First-principles data

clean Pt(111) surface, surface Pt atom (bonded to 9 Pt, and to Br of the adsorbate; level with the adsorbate-free surface's top heavy atom; one of 3 alike) beside reacted HBr (split into Br (on Pt) and H (on Pt)), 0.94 nm⁻² coverage by r2SCAN on r2SCAN+rVV10 geometries (remark: other products may be lower) -> ground-state Bader charge of Pt 0.00 e, Bader atomic charge q(Pt) in the core-hole final state, hole charge counted 0.06 e
OsAl in No. 221, platinum diffusion via vacancies, substitutional on the Os site, paired with V_Os by r²SCAN -> Bader charge of Pt in the lowest-energy configuration -2.21 e, μ(Pt) in the lowest-energy state 0 Bohr magnetons, defect-induced volume change upon relaxation, lowest-energy state -0.8 Å^3, shortest Pt-Al distance in the lowest-energy state 2.63 Å, shortest Pt-Os distance in the lowest-energy state 2.98 Å
W2C in P-31m, Pt on W's site by r²SCAN -> Pt Bader charge -0.45 e, local magnetic moment on Pt 0 Bohr magnetons, defect relaxation volume 2.0 Å^3, nearest Pt–C separation 2.12 Å, nearest Pt–W separation 2.75 Å